Relaxed structures from a DFT study of Si on As's site at the Al core of the 30° Shockley partial in AlAs (F-43m)

They can include metastable forms and reference structures, such as a clean host or a free molecule. Learned potentials proposed many of the starting structures, and made any amorphous part.

The host after the guest has left (288 Al and 288 As atoms), relaxed in r2SCAN:
576
Lattice="21.4726 -19.6914 0.9582 20.3661 19.6914 -0.876 0 0 16.0645" pbc="T T T"
As 12.513 9.426 -0.375
Al 14.849 10.241 -0.251
Al 28.773 10.23 -0.314
As 17.217 6.146 -0.203
As 24.187 6.135 -0.176
Al 19.542 6.956 -0.171
Al 26.499 6.954 -0.232
As 19.514 9.413 -0.185
As 26.465 9.409 -0.234
Al 21.835 10.227 -0.18
As 14.872 12.707 -0.224
Al 24.15 13.501 -0.174
Al 17.287 3.691 -0.136
Al 24.252 3.677 -0.12
As 21.836 12.685 -0.144
Al 17.207 13.519 -0.147
As 17.269 15.979 -0.052
As 24.173 15.961 -0.098
Al 15.238 0.422 0.041
Al 19.603 16.813 -0.035
As 12.994 -0.456 0.13
Al 26.9 -2.863 0.233
Al 13.015 -2.921 0.284
As 29.345 -6.944 0.385
As 31.705 -3.584 0.368
Al 10.744 -6.307 0.468
Al 31.675 -6.073 0.474
As 10.779 -3.894 0.473
As 8.403 -7.016 0.595
Al 6.103 -2.896 0.713
Al 34.083 -2.846 0.817
As 6.154 -0.422 0.851
Al 32.28 0.672 0.876
Al 3.917 0.45 0.958
As 41.257 -0.413 1.075
Al 38.945 0.414 1.15
As 4.239 2.893 1.21
As 34.416 -0.439 1.251
Al 6.598 3.693 1.275
As 6.655 6.153 1.376
Al 34.567 3.758 1.46
As 34.593 6.206 1.508
As 32.279 3.003 1.639
Al 9 6.942 1.556
Al 11.346 10.273 1.611
As 11.44 2.825 1.667
As 13.706 6.145 1.71
Al 29.95 7.02 1.676
As 29.936 9.464 1.688
As 9.598 -0.61 1.759
Al 13.763 3.686 1.786
Al 27.715 3.689 1.802
As 20.708 6.137 1.845
As 27.659 6.15 1.769
Al 16.039 6.96 1.791
Al 23.026 6.95 1.833
As 16.023 9.42 1.766
As 22.993 9.408 1.824
Al 18.352 10.232 1.821
Al 25.308 10.22 1.785
As 25.299 12.677 1.817
As 30.274 -0.359 1.947
As 18.458 2.866 1.894
As 25.412 2.863 1.891
Al 20.778 3.68 1.906
As 18.367 12.692 1.856
Al 20.69 13.513 1.874
Al 23.062 16.808 1.937
As 23.233 -0.421 2.044
Al 25.53 0.406 2.016
As 20.744 15.973 1.959
As 16.307 -0.41 2.103
Al 11.787 0.41 2.057
Al 18.612 0.414 2.055
As 18.752 -16.813 2.213
Al 21.07 -15.983 2.173
As 21.076 -3.689 2.183
Al 16.439 -2.867 2.213
Al 23.392 -2.873 2.186
As 21.142 -13.522 2.25
Al 16.532 -12.683 2.309
Al 23.466 -12.701 2.258
As 16.533 -10.228 2.335
As 23.494 -10.239 2.285
Al 18.845 -9.416 2.289
Al 25.822 -9.42 2.328
As 18.822 -6.959 2.271
As 25.82 -6.957 2.299
Al 21.138 -6.145 2.253
As 14.14 -3.702 2.311
As 28.123 -3.663 2.27
Al 30.452 -2.789 2.305
Al 14.182 -6.162 2.354
Al 28.151 -6.127 2.368
Al 9.565 -3.012 2.399
As 30.496 -10.272 2.471
Al 11.894 -9.447 2.471
As 11.881 -6.998 2.501
As 32.838 -6.94 2.516
Al 7.241 -6.204 2.613
Al 35.181 -6.152 2.74
As 7.255 -3.752 2.671
Al 7.501 0.421 2.74
As 35.229 -3.691 2.843
Al 37.58 -2.872 2.922
As 2.849 -0.419 2.973
Al 0.56 0.425 3.028
As 37.771 -0.413 3.151
Al 35.469 0.441 3.287
As 7.819 2.831 3.269
As 35.664 2.902 3.459
Al 33.432 6.984 3.541
Al 10.188 3.598 3.609
As 10.181 6.082 3.594
As 12.513 9.423 3.642
Al 31.12 3.759 3.653
As 31.112 6.209 3.654
Al 12.511 6.947 3.696
Al 28.775 10.257 3.704
As 14.943 2.863 3.833
As 28.852 2.885 3.816
As 17.211 6.14 3.814
As 24.19 6.139 3.841
Al 19.538 6.954 3.846
Al 26.502 6.956 3.786
As 19.515 9.414 3.832
As 26.471 9.415 3.783
Al 14.85 10.235 3.765
Al 21.837 10.231 3.837
As 14.875 12.697 3.791
Al 24.164 13.514 3.841
Al 29.024 0.436 3.899
As 21.951 2.862 3.923
Al 17.275 3.681 3.883
Al 24.261 3.682 3.897
As 21.846 12.693 3.872
Al 17.207 13.513 3.866
As 24.218 15.979 3.917
As 26.721 -0.409 4.018
Al 22.089 0.407 4.044
As 17.268 15.971 3.956
Al 19.596 16.806 3.979
As 19.791 -0.416 4.06
Al 15.084 0.415 4.078
As 22.224 -16.805 4.172
Al 17.608 -15.982 4.24
Al 24.553 -15.976 4.182
As 17.606 -3.693 4.217
As 24.581 -3.687 4.213
Al 19.913 -2.871 4.184
Al 26.906 -2.858 4.241
As 12.747 -0.423 4.193
As 17.67 -13.518 4.306
As 24.627 -13.517 4.268
Al 19.985 -12.698 4.267
Al 26.96 -12.702 4.332
As 20.003 -10.237 4.294
As 26.995 -10.237 4.349
Al 22.323 -9.42 4.29
As 15.353 -6.975 4.346
As 22.309 -6.96 4.269
Al 17.661 -6.15 4.282
Al 24.634 -6.145 4.292
Al 12.958 -2.878 4.304
As 13.067 -10.261 4.444
Al 15.372 -9.43 4.356
As 29.343 -6.943 4.401
As 31.694 -3.591 4.388
Al 29.33 -9.418 4.453
Al 10.689 -6.143 4.492
Al 31.672 -6.074 4.491
As 10.645 -3.652 4.504
As 8.393 -6.983 4.612
Al 6.174 -2.895 4.725
Al 34.05 -2.813 4.845
As 6.435 -0.428 4.819
Al 4.092 0.418 4.948
As 41.239 -0.423 5.089
As 34.219 -0.37 5.246
Al 38.954 0.419 5.152
As 4.266 2.876 5.217
Al 6.613 3.683 5.274
As 6.663 6.148 5.38
Al 34.547 3.753 5.5
As 34.586 6.203 5.54
Al 9.004 6.944 5.565
Al 11.347 10.275 5.626
As 11.396 2.795 5.708
As 32.239 3.025 5.653
As 13.695 6.127 5.731
Al 29.954 7.01 5.672
As 29.937 9.457 5.69
Al 13.74 3.661 5.812
Al 27.723 3.685 5.845
As 27.662 6.146 5.787
Al 16.031 6.951 5.808
Al 23.026 6.95 5.849
As 16.019 9.413 5.784
As 22.992 9.407 5.84
Al 18.349 10.231 5.838
Al 25.306 10.217 5.8
As 25.294 12.673 5.838
As 30.082 -0.425 5.934
As 18.461 2.866 5.906
As 25.419 2.862 5.912
Al 20.779 3.681 5.918
As 20.708 6.137 5.859
As 18.365 12.692 5.873
Al 20.689 13.514 5.888
Al 23.064 16.813 5.941
Al 18.619 0.413 6.04
Al 25.559 0.406 6.025
As 20.744 15.975 5.971
As 16.322 -0.417 6.057
As 23.252 -0.417 6.063
As 18.755 -16.81 6.228
Al 21.069 -15.979 6.191
As 21.079 -3.687 6.205
Al 16.438 -2.873 6.212
Al 23.397 -2.871 6.203
As 21.141 -13.519 6.267
Al 16.528 -12.686 6.33
Al 23.462 -12.695 6.275
As 23.49 -10.236 6.301
Al 18.845 -9.417 6.308
Al 25.818 -9.423 6.346
As 18.822 -6.959 6.293
As 25.812 -6.964 6.315
Al 21.139 -6.145 6.272
As 14.14 -3.71 6.288
As 28.098 -3.684 6.289
Al 30.422 -2.826 6.324
Al 11.658 0.396 6.276
Al 32.215 0.672 6.318
As 16.531 -10.23 6.358
Al 11.894 -9.454 6.448
As 11.882 -7.006 6.445
Al 14.185 -6.168 6.353
Al 28.141 -6.141 6.385
As 30.497 -10.27 6.484
As 32.84 -6.938 6.531
Al 7.235 -6.213 6.646
Al 9.537 -3.008 6.637
Al 35.184 -6.151 6.747
As 7.232 -3.767 6.726
As 35.241 -3.691 6.836
Al 37.595 -2.881 6.932
As 2.867 -0.41 6.926
Al 0.565 0.424 7.012
Al 7.37 0.446 6.96
As 37.818 -0.428 7.144
Al 35.516 0.375 7.243
As 9.541 -0.601 7.259
As 7.781 2.866 7.305
As 35.667 2.856 7.466
Al 10.166 3.617 7.638
As 10.174 6.095 7.611
Al 33.426 7.022 7.561
Al 31.145 3.831 7.693
As 31.102 6.267 7.68
Al 12.508 6.951 7.712
As 12.513 9.426 7.658
Al 28.773 10.23 7.719
As 14.966 2.864 7.847
As 28.889 2.865 7.842
As 17.217 6.146 7.829
Al 26.499 6.954 7.8
As 19.514 9.413 7.848
As 26.465 9.409 7.799
Al 14.849 10.242 7.781
As 14.872 12.707 7.809
As 21.942 2.859 7.938
Al 17.287 3.691 7.896
Al 24.252 3.677 7.912
As 24.187 6.135 7.856
Al 19.542 6.956 7.861
Al 21.835 10.227 7.853
As 21.836 12.685 7.888
Al 17.207 13.519 7.885
Al 24.15 13.501 7.858
As 24.173 15.961 7.934
Al 28.996 0.387 7.979
As 17.268 15.979 7.98
Al 19.603 16.813 7.997
As 19.761 -0.411 8.077
As 26.693 -0.417 8.062
Al 15.238 0.422 8.074
Al 22.072 0.404 8.054
As 22.229 -16.807 8.184
Al 24.56 -15.979 8.188
As 17.591 -3.684 8.234
As 24.578 -3.692 8.232
Al 19.902 -2.866 8.198
As 12.994 -0.456 8.162
Al 17.601 -15.992 8.253
As 17.67 -13.527 8.321
As 24.63 -13.519 8.276
Al 19.983 -12.702 8.284
Al 26.966 -12.711 8.343
As 20.003 -10.241 8.311
Al 22.323 -9.422 8.308
As 22.309 -6.964 8.286
Al 17.653 -6.142 8.299
Al 24.633 -6.148 8.31
Al 13.015 -2.921 8.316
Al 26.9 -2.863 8.265
As 26.998 -10.243 8.363
Al 15.366 -9.415 8.373
As 15.34 -6.959 8.365
As 29.345 -6.944 8.417
As 31.705 -3.584 8.4
As 13.051 -10.216 8.462
Al 29.332 -9.421 8.469
Al 10.744 -6.307 8.5
Al 31.675 -6.073 8.506
As 10.779 -3.894 8.506
As 8.403 -7.017 8.627
Al 6.103 -2.896 8.746
Al 34.083 -2.846 8.849
As 6.154 -0.422 8.883
Al 32.28 0.672 8.909
Al 3.916 0.45 8.991
As 41.257 -0.413 9.107
Al 38.945 0.414 9.182
As 4.239 2.893 9.242
As 34.416 -0.439 9.283
Al 6.598 3.693 9.307
As 6.655 6.153 9.408
Al 34.567 3.758 9.492
As 34.593 6.206 9.541
Al 9 6.942 9.588
Al 11.346 10.273 9.643
As 11.44 2.825 9.699
As 32.279 3.003 9.672
As 13.706 6.145 9.743
Al 29.95 7.02 9.708
As 29.936 9.464 9.72
As 9.598 -0.61 9.792
Al 13.763 3.686 9.818
Al 27.715 3.689 9.834
As 27.659 6.15 9.801
Al 16.039 6.96 9.823
As 16.023 9.42 9.799
Al 25.308 10.22 9.818
As 25.299 12.677 9.85
As 18.458 2.866 9.926
As 25.412 2.863 9.923
Al 20.778 3.68 9.938
As 20.708 6.137 9.877
Al 23.026 6.95 9.866
As 22.993 9.408 9.857
Al 18.351 10.232 9.853
As 18.367 12.692 9.889
Al 20.69 13.513 9.906
As 30.275 -0.359 9.979
Al 25.53 0.406 10.048
As 20.744 15.973 9.991
Al 23.062 16.808 9.969
As 16.307 -0.41 10.136
As 23.233 -0.421 10.076
Al 11.787 0.41 10.089
Al 18.612 0.414 10.087
As 18.752 -16.813 10.245
Al 21.07 -15.983 10.205
As 21.076 -3.689 10.216
Al 16.439 -2.867 10.245
Al 23.392 -2.873 10.219
As 21.142 -13.522 10.283
Al 16.532 -12.683 10.341
Al 23.466 -12.701 10.29
As 23.494 -10.239 10.317
Al 18.845 -9.416 10.321
As 18.822 -6.959 10.304
As 25.82 -6.957 10.331
Al 21.138 -6.145 10.286
As 14.14 -3.702 10.344
As 28.123 -3.663 10.303
Al 30.452 -2.789 10.337
As 16.533 -10.228 10.367
Al 25.822 -9.42 10.36
Al 14.182 -6.162 10.387
Al 28.151 -6.127 10.4
Al 9.565 -3.012 10.431
As 30.496 -10.272 10.503
Al 11.894 -9.447 10.503
As 11.881 -6.998 10.533
As 32.838 -6.939 10.548
Al 7.241 -6.204 10.646
As 7.255 -3.752 10.703
Al 35.181 -6.152 10.772
Al 7.501 0.421 10.772
As 35.229 -3.691 10.875
Al 37.58 -2.872 10.955
As 2.849 -0.419 11.005
Al 0.56 0.425 11.06
As 37.771 -0.413 11.184
Al 35.47 0.442 11.32
As 7.819 2.831 11.301
As 35.664 2.902 11.491
Al 10.188 3.598 11.641
As 10.181 6.082 11.626
Al 33.432 6.984 11.573
Al 31.12 3.759 11.685
As 31.112 6.209 11.687
Al 12.511 6.947 11.728
As 12.513 9.423 11.675
Al 28.775 10.257 11.736
As 28.852 2.885 11.848
As 17.211 6.14 11.846
Al 26.502 6.956 11.818
As 26.471 9.415 11.815
Al 14.85 10.235 11.797
As 14.875 12.697 11.824
Al 29.024 0.436 11.931
As 14.943 2.863 11.865
Al 17.275 3.681 11.916
Al 24.261 3.682 11.93
As 24.19 6.14 11.874
Al 19.538 6.954 11.878
As 19.515 9.414 11.864
Al 21.837 10.231 11.869
As 21.846 12.693 11.904
Al 17.207 13.513 11.898
Al 24.164 13.514 11.874
As 24.218 15.979 11.95
As 21.951 2.862 11.955
As 17.268 15.971 11.988
Al 19.596 16.806 12.011
As 19.791 -0.416 12.092
As 26.721 -0.409 12.051
Al 15.084 0.415 12.11
Al 22.089 0.407 12.076
As 22.224 -16.805 12.205
Al 24.553 -15.976 12.214
As 17.606 -3.693 12.249
As 24.581 -3.687 12.245
Al 19.913 -2.871 12.216
As 12.747 -0.423 12.225
Al 17.608 -15.982 12.272
As 17.67 -13.518 12.338
As 24.627 -13.517 12.301
Al 19.985 -12.698 12.299
As 20.003 -10.237 12.327
Al 22.323 -9.42 12.322
As 22.309 -6.96 12.301
Al 17.661 -6.15 12.314
Al 24.634 -6.145 12.324
Al 12.958 -2.878 12.336
Al 26.906 -2.858 12.273
Al 26.96 -12.702 12.364
As 26.995 -10.237 12.381
Al 15.372 -9.43 12.388
As 15.353 -6.975 12.378
As 29.343 -6.943 12.433
As 31.695 -3.591 12.42
As 13.067 -10.261 12.476
Al 29.33 -9.418 12.485
Al 10.689 -6.143 12.524
Al 31.672 -6.074 12.523
As 10.645 -3.652 12.536
As 8.393 -6.983 12.644
Al 6.174 -2.895 12.757
Al 34.05 -2.813 12.878
As 6.435 -0.428 12.852
Al 4.092 0.418 12.98
As 41.24 -0.423 13.121
Al 38.954 0.419 13.184
As 4.266 2.876 13.249
As 34.22 -0.369 13.278
Al 6.613 3.683 13.306
As 6.663 6.148 13.412
Al 34.547 3.753 13.532
As 34.586 6.203 13.573
Al 9.004 6.944 13.598
As 11.396 2.795 13.74
As 32.239 3.025 13.685
Al 29.954 7.01 13.705
As 29.937 9.457 13.722
Al 11.347 10.275 13.658
Al 13.74 3.661 13.844
As 13.695 6.127 13.763
As 27.662 6.146 13.819
Al 16.031 6.951 13.841
As 16.019 9.413 13.817
Al 25.306 10.218 13.832
As 18.461 2.866 13.938
As 25.419 2.862 13.944
Al 27.723 3.685 13.877
As 20.708 6.137 13.891
Al 23.026 6.95 13.881
As 22.991 9.407 13.872
Al 18.349 10.231 13.87
As 18.365 12.692 13.906
As 25.294 12.673 13.87
Al 20.689 13.514 13.92
As 30.082 -0.425 13.966
Al 20.779 3.681 13.95
As 20.744 15.975 14.003
Al 23.064 16.813 13.974
As 16.322 -0.417 14.089
As 23.252 -0.417 14.096
Al 18.619 0.413 14.072
Al 25.559 0.406 14.057
Al 21.069 -15.979 14.223
As 21.079 -3.687 14.237
Al 16.438 -2.873 14.244
Al 23.397 -2.871 14.236
As 18.755 -16.81 14.261
As 21.141 -13.519 14.299
Al 23.462 -12.695 14.307
As 23.49 -10.236 14.334
Al 18.845 -9.417 14.34
As 18.822 -6.959 14.326
As 25.812 -6.963 14.347
Al 21.139 -6.145 14.305
As 14.14 -3.71 14.32
As 28.098 -3.684 14.321
Al 11.658 0.396 14.308
Al 16.528 -12.686 14.362
As 16.531 -10.23 14.39
Al 25.818 -9.423 14.378
Al 14.185 -6.168 14.385
Al 28.141 -6.141 14.417
Al 30.422 -2.826 14.356
Al 32.215 0.672 14.351
As 30.498 -10.27 14.516
Al 11.894 -9.454 14.481
As 11.882 -7.006 14.477
As 32.84 -6.938 14.563
Al 7.235 -6.213 14.678
Al 9.537 -3.008 14.669
Al 35.184 -6.152 14.78
As 7.232 -3.767 14.758
As 35.241 -3.691 14.868
Al 37.595 -2.881 14.964
As 2.867 -0.41 14.958
Al 0.566 0.424 15.044
Al 7.37 0.446 14.993
As 37.818 -0.428 15.176
As 9.541 -0.601 15.292
Al 35.517 0.375 15.275
As 7.781 2.866 15.337
As 35.667 2.856 15.498
As 10.174 6.095 15.644
Al 33.426 7.023 15.593
Al 10.166 3.617 15.67
Al 31.145 3.832 15.725
As 31.102 6.267 15.712
Al 12.508 6.951 15.744
As 14.966 2.864 15.879
As 28.889 2.865 15.874
Al 28.996 0.387 16.012
As 21.942 2.859 15.971
As 19.761 -0.411 16.109
As 26.693 -0.417 16.094
Al 22.072 0.404 16.087
As 22.229 -16.807 16.216
Al 24.56 -15.979 16.221
Al 19.902 -2.866 16.231
Al 17.601 -15.992 16.285
As 24.63 -13.519 16.309
Al 19.983 -12.702 16.316
As 20.003 -10.241 16.343
Al 22.323 -9.422 16.34
As 22.309 -6.964 16.319
Al 17.653 -6.142 16.331
Al 24.633 -6.148 16.342
As 17.591 -3.684 16.266
As 24.578 -3.692 16.264
As 17.67 -13.527 16.353
Al 26.966 -12.711 16.375
As 26.998 -10.243 16.395
Al 15.366 -9.415 16.405
As 15.34 -6.959 16.397
As 13.051 -10.216 16.494
Al 29.332 -9.421 16.502
